DFT results

V2NiCoSb4 in P-3m1, trigonal
functional: DFT-r2SCAN
E_f: -0.02 eV per atom

Ir4SiGe in Pmn2_1, orthorhombic
functional: DFT (LDA)
remark: doubtful: it includes the strain energy of another functional's geometry
E_f: -0.29 eV per atom